MgIrZn2O6 (R3), neutral Li interstitial, 40-atom cell
functional: HISS+SOC
DOS near EF (about ±0.4 eV): 0.212 states/eV per atom

orthorhombic VCr3 (Cmcm), neutral Cr vacancy defect (next to 4 Cr and 4 V), V-rich limit, 32-atom supercell
functional: r2SCAN+rVV10
E_f: 3.3 eV

Re2SSeTe2, substitutional Po on the S site in a sheet, substitution level 1/6
functional: DFT-r2SCAN
remark: doubtful
electron affinity: 4.0 eV

monoclinic Co2Pt2Ni3 (C2/m)
functional: PET-OMat-S (machine-learned potential)
E_f: -0.1 eV/atom

PtSiS, (100) slab, ~9 Å thick, outermost S replaced by Se
functional: MS-B86bl
ionisation energy: 4.7 eV

orthorhombic BiPO4 (bismuth(III) phosphate) (Cmcm), (1 0 0) slab, slab thickness = 3.5 Å
functional: DFT-PBEsol
specific surface energy: 0.4 J m-2

CdI2-type hafnium diselenide
functional: rev-vdW-DF2
harmonic average of the effective mass of holes over crystal directions: 0.280 m_e

tetragonal Cu4MnSe4 (I-42m)
functional: PET-OMat-S (machine-learned potential)
remark: without LO-TO splitting
maximum zone-center phonon frequency (no LO-TO splitting): 234 cm^-1